At the r²SCAN+rVV10 level, tetragonal (P42/nmc) ZrO2 with La on 6.25% of the cation sites and compensating vacancies on 1.56% of the O sites (clamped to the polar phase's (111) plane at +1% biaxial strain, in its own lowest orientation, one quasi-random Zr30La2O63 cell) (remark: not checked against measurements) shows a ⟨ε∞⟩ of 5.03.
According to ωB97M-V/SMD//B3LYP-D4 with 12 explicit outer waters, aqueous [Ge(C6H4O2)(OH)4]²⁻ (octahedral, singlet, ligand bound by 2 phenolic O; ligand, in any protonation state: catecholate) has an intrinsic atomic orbital charge summed over the explicit outer waters of -0.61 e.
According to PBEsol ΔSCF on r²SCAN+rVV10 geometries, a Si atom (bonded to 3 H, and to 2 Ni of the surface) of intact adsorbed SiH3 on bare NiAl (110) substrate (θ = 1.08 nm⁻²) (remark: its lab check passed, but had no case like this) has a Si 2p3/2 core-level binding energy relative to EF (calibrated against one experimental peak) of 99.75 eV.
According to LAK + Boltzmann transport with a constant mean free path, LiRh₂Si₂ [P4/mbm] (after r2SCAN structural relaxation) (remark: not checked against measurements) has a Δρ⊥/ρ0 (orbital, averaged over three axes, Bλ = 100 T·nm) of 1.9 %, a Δρ⊥/ρ0 (orbital, averaged over three axes, Bλ = 1000 T·nm) of 40 %, an ordinary (orbital) longitudinal magnetoresistance averaged over three axes at a field–mean-free-path product of 100 T nm of 0.94 % and an ordinary (orbital) longitudinal magnetoresistance averaged over three axes at a field–mean-free-path product of 1000 T nm of 19 %.
According to B2GP-PLYP-D3(BJ)//ωB97X-D3(BJ), the gas-phase dissociative electron attachment e⁻ + SbH2Cl → SbHCl⁻ + H (remark: not checked against measurements) has a reaction threshold energy from thermochemistry at 0 K of 1.03 eV.
According to ωB97M-V//ωB97X-D3(BJ), H atom loss from the rearranged gas-phase CHF₂O⁺ ion to give COF₂⁺ (parent molecule: difluoromethoxy radical) (remark: not checked against measurements) has a fragmentation energy at 0 K of 5.71 eV.
According to r²SCAN+rVV10, coherently strained Zr on Mo(100) has a pseudomorphic biaxial strain against an fcc (100) layer at unchanged atomic volume (positive if stretched) of -1.9 %.
At the rev-vdW-DF2 level, CO adsorbed on the Si-precovered (13.0 nm⁻²), Ni/Si-terminated (111) surface of NiSi (surface cell area 1.16 nm²) shows a shortest C-Si distance (adsorbate C, surface Si) of 1.95 Å and a d(C–O) in the adsorbate of 1.21 Å.
At the harmonic transition-state theory on RPBE//rev-vdW-DF2 level, the reaction Ti(N(CH3)2)(NH3)* → Ti(HN(CH3)2)(NH2)* on N/Ti-terminated TiN(100) shows a log10 of the forward rate coefficient in s⁻¹ at 200 °C of 5.4, a log10 of the forward rate coefficient in s⁻¹ at 300 °C of 6.8, a log10 of the forward rate coefficient in s⁻¹ at 400 °C of 7.8 and a log₁₀ of the backward rate constant kb (s⁻¹) at 300 °C of 4.9.
At the r²SCAN ΔSCF on r²SCAN+rVV10 geometries level, a Si atom (in HISi; bonded to H and I, and to O and Ir of the surface) of reacted SiH2I2 (split into HISi (on Ir and O), OH (with O from the slab, with no bond to the surface) and I (on Ir)) on (111) surface of iridium with 25% of its fcc hollows occupied by oxygen in a 2×2 superstructure (θ = 0.98 nm⁻²) (remark: its lab check passed, but had no case like this; other products may be lower) shows a Si 2p3/2 core-level binding energy relative to EF (calibrated against one experimental peak) of 100.35 eV.
At the r²SCAN level, the (111) nanotwin three interplanar spacings thick in CdTe [F-43m] (both interfaces combined, period 57 Å) (remark: not checked against measurements; a shift away from the gap comes only from the repetition) shows a calculated BGN of -0.004 eV, a valence band edge shift with respect to the perfect crystal of 0.003 eV and a conduction band minimum relative to that of the pristine bulk of 0.007 eV.
At the optB88-vdW//r²SCAN+rVV10 level, the reaction Ru(EtCp)2 → C14H17Ru* + H* (by C-H scission; Ru(EtCp)2 = bis(ethylcyclopentadienyl)ruthenium) at a full inhibitor layer of benzenethiol (bound by PhSH → C6H5* + S* + ½ H2; 1.9 per nm²), less one molecule per cell, on bare Ru(0001) (1.57 nm² cell) (remark: not checked against measurements; no path to this product was searched; the inhibitors move aside, over an unknown barrier) shows a reaction energy to the adsorbed products, relative to the separated reactants of -1.68 eV.
At the HISS level, iridium at an interstitial site (Irᵢ) in sapphire (Al₂O₃) (M_tot = 0 μ_B at q = +3, M_tot = 1 μ_B at q = +2, metastable state at q = +3) (remark: the same atoms are lower as another defect) shows a total mass-weighted distortion ΔQ (+3/+2) of 1.83 amu^½ Å and a maximum ionic displacement between the +3 and +2 charge states of 0.22 Å.
According to rev-vdW-DF2, adsorbed CH₃CHCH₂ on Si-terminated tetragonal WSi₂(112) (remark: this method missed its lab check on binding energies) has a harmonic free energy of adsorption at 10 Pa and 200 °C of 0.03 eV, a harmonic free energy of adsorption at 10 Pa and 300 °C of 0.30 eV and a harmonic free energy of adsorption at 10 Pa and 400 °C of 0.58 eV.
At the RPBE level, a lone ruthenium atom on rhodium (111) carrying 25% of a monolayer of carbon (remark: the same calculation in r2SCAN+rVV10 missed its lab check on metal adatoms; the adatom is metastable, as it's lower once it enters or rearranges the surface; the added element's arrangement is assumed) shows an adsorption energy relative to the free atom (negative = bound) of -6.554 eV.
At the binary-encounter-Bethe (BEB) theory on Hartree-Fock orbitals with an ωB97M-V threshold level, gaseous pyridine (remark: not checked against measurements) shows a total electron impact ionisation cross-section at 10 eV of 0.0492 Å², a total electron impact ionisation cross-section at 12 eV of 0.593 Å², a total electron impact ionisation cross-section at 15 eV of 1.65 Å², a total electron impact ionisation cross-section at 20 eV of 3.90 Å², a total electron impact ionisation cross-section at 30 eV of 7.57 Å² and a total electron impact ionisation cross-section at 50 eV of 10.9 Å².
According to transition-state theory on r²SCAN+rVV10, MoO2Cl2 adsorbed on a full inhibitor layer of acetylacetone (enol) (bound by Hacac → C5H7O2* + ½ H2; 2.4 per nm²) on clean Pt(111) (1.67 nm² supercell, gas pressure 10 Pa) (remark: not checked against measurements; with estimated vibrations) has a log10(θ) at adsorption-desorption equilibrium for the intact molecule, 400 °C, reactions ignored of -8.0.
At the RPBE-D3//r²SCAN+rVV10 level, tricarbonyl(1,3-cyclohexadiene)ruthenium adsorbed on hydroxylated monoclinic ZrO2(-111), with 4.5 bridging OH per nm² (coverage 0.75 per nm², intact) (remark: not checked against measurements) shows a binding energy to the surface (negative if bound) of -0.64 eV.
At the r²SCAN ΔSCF level, a metal with a share of the trapped electrons at interstitial H (charge -1; with two electrons trapped on metals) in amorphous oxide with a metal composition of In:Ga:Zn = 3:1:2 (remark: not checked against measurements; a learned potential made the glass; most sites may ionize in a larger cell; some sites aren't minima in HSE06; some sites include a lasting rearrangement of the glass; most sites are probably less stable than at charge +1) shows an In 3d ΔBE spread (1σ over the 28 selected sites that are In) of 0.31 eV.
According to r²SCAN, nitrogen incorporated in place of oxygen in an amorphous In-Ga-O network (In-to-Ga ratio of 1 to 1) (charge -1, as a nitride ion, with N bonded to Ga at 1.84 Å, In at 2.07 Å, In at 2.12 Å) (remark: a learned potential made the glass) has an ω_max of the defect (harmonic, host fixed) of 709 cm⁻¹ and a q_Bader of that N of -1.50 e.
At the PBEsol level, random vacancies on the Si sublattice of Cr₃Si [Pm-3n] (Si-site fraction 25%, overall site fraction 6.2/100) shows a typical Si–Si nearest-neighbor distance of 3.78 Å, a typical nearest-neighbor distance from Si to Cr of 2.46 Å and a typical Cr–Cr nearest-neighbor distance of 2.18 Å.
According to ωB97M-V//ωB97X-D3(BJ) (ωB97X-V for some structures), the gas-phase ligand-exchange reaction MoI₄ + Si₂H₆ → MoHI₃ + SiH₃SiH₂I has an Eckart κ(T) for the highest transition state at T = 100 °C of 1, an Eckart κ(T) for the highest transition state at T = 200 °C of 1, an Eckart κ(T) for the highest transition state at T = 300 °C of 1 and an Eckart κ(T) for the highest transition state at T = 400 °C of 1.
According to HSE06, an O atom (bonded to 3 Al at 1.78 to 1.93 Å; 2.3 Å from the defect's centre; 4.6 Å into the amorphous Al2O3 from the interface) at an O vacancy (charge 0; 5.4 Å into the amorphous Al2O3 from the interface) in a stack of amorphous Al2O3 on β-Ga2O3(-201) (remark: one small model of the interface; the glass has partly ordered) has an oxygen partial atomic charge (IAO scheme, ground state) of -0.90 e.
According to HISS, oxygen interstitial (O_i) in a-InGaZnO₄ quenched at a rate of 270 K/ps (at a site where it rests at charge 0 as a peroxide ion, with O bonded to Ga at 2.05 Å, and O bonded to Zn at 1.98 Å, In at 2.28 Å, In at 2.29 Å, Fermi level at the conduction band minimum, against ½O2) (remark: a learned potential made the glass; not checked against measurements, and a related check on crystals missed; one site in one model; includes a lasting rearrangement of the glass) has an energy of formation for charge state -2 of -1.95 eV.